DFT results

Within r2SCAN, MgGa2SiN4 (space group I-42m) is found to have a F_vib(50 K) of 89 meV per atom, a F_vib(100 K) of 88 meV per atom, a F_vib(200 K) of 83 meV per atom, a F_vib(298 K) of 72 meV per atom, a F_vib(600 K) of 8 meV per atom and a F_vib(1000 K) of -130 meV per atom. Within r2SCAN, InS (space group Pnnm) is found to have a F_vib(50 K) of 32 meV per atom, a F_vib(100 K) of 27 meV per atom, a F_vib(200 K) of 7 meV per atom, a F_vib(298 K) of -24 meV per atom, a F_vib(600 K) of -162 meV per atom and a F_vib(1000 K) of -404 meV per atom. K₂Mn₃Te₄ (space group No. 72) was studied in r2SCAN+rVV10, where its F_vib(50 K) equals 20 meV per atom, its F_vib(100 K) equals 12 meV per atom, its F_vib(200 K) equals -17 meV per atom, its F_vib(298 K) equals -57 meV per atom, its F_vib(600 K) equals -225 meV per atom and its F_vib(1000 K) equals -507 meV per atom. Within r2SCAN+rVV10, PdSiSe₃ (space group No. 12) is found to have a F_vib(50 K) of 36 meV per atom, a F_vib(100 K) of 31 meV per atom, a F_vib(200 K) of 12 meV per atom, a F_vib(298 K) of -17 meV per atom, a F_vib(600 K) of -149 meV per atom and a F_vib(1000 K) of -383 meV per atom. CuMnTeS (space group R3m) was studied in r2SCAN, where its F_vib(50 K) equals 29 meV per atom, its F_vib(100 K) equals 23 meV per atom, its F_vib(200 K) equals 1 meV per atom, its F_vib(298 K) equals -33 meV per atom, its F_vib(600 K) equals -178 meV per atom and its F_vib(1000 K) equals -430 meV per atom. WMoTe₂Se₂ (space group No. 156) was studied in r2SCAN+rVV10, where its F_vib(50 K) equals 32 meV per atom, its F_vib(100 K) equals 28 meV per atom, its F_vib(200 K) equals 10 meV per atom, its F_vib(298 K) equals -20 meV per atom, its F_vib(600 K) equals -152 meV per atom and its F_vib(1000 K) equals -386 meV per atom. SrAu₃Ge (space group No. 129) was studied in r2SCAN, where its F_vib(50 K) equals 15 meV per atom, its F_vib(100 K) equals 4 meV per atom, its F_vib(200 K) equals -31 meV per atom, its F_vib(298 K) equals -78 meV per atom, its F_vib(600 K) equals -267 meV per atom and its F_vib(1000 K) equals -577 meV per atom. β-GaS (space group No. 194) was studied in r2SCAN+rVV10, where its F_vib(50 K) equals 41 meV per atom, its F_vib(100 K) equals 38 meV per atom, its F_vib(200 K) equals 22 meV per atom, its F_vib(298 K) equals -3 meV per atom, its F_vib(600 K) equals -121 meV per atom and its F_vib(1000 K) equals -336 meV per atom. ZrSiO4 (space group I41/amd) was studied in r2SCAN, where its F_vib(50 K) equals 89 meV per atom, its F_vib(100 K) equals 88 meV per atom, its F_vib(200 K) equals 83 meV per atom, its F_vib(298 K) equals 71 meV per atom, its F_vib(600 K) equals 4 meV per atom and its F_vib(1000 K) equals -138 meV per atom. AuPClF₃ (space group No. 62) was studied in r2SCAN+rVV10, where its F_vib(50 K) equals 57 meV per atom, its F_vib(100 K) equals 52 meV per atom, its F_vib(200 K) equals 33 meV per atom, its F_vib(298 K) equals 5 meV per atom, its F_vib(600 K) equals -118 meV per atom and its F_vib(1000 K) equals -335 meV per atom. beta-YAl3 (space group R-3m) was studied in r2SCAN, where its F_vib(50 K) equals 41 meV per atom, its F_vib(100 K) equals 39 meV per atom, its F_vib(200 K) equals 26 meV per atom, its F_vib(298 K) equals 3 meV per atom, its F_vib(600 K) equals -107 meV per atom and its F_vib(1000 K) equals -313 meV per atom. Within r2SCAN+U, NiSiF₆ (space group No. 148) is found to have a F_vib(50 K) of 71 meV per atom, a F_vib(100 K) of 69 meV per atom, a F_vib(200 K) of 61 meV per atom, a F_vib(298 K) of 46 meV per atom, a F_vib(600 K) of -35 meV per atom and a F_vib(1000 K) of -197 meV per atom.